Computed values

Compound	Space group	Case	Functional	Isomer shift against Ir metal (Ir) [mm/s]
SrY2Ir2	I4/mmm	193Ir Mössbauer spectroscopy	DFT (r2SCAN)	2.40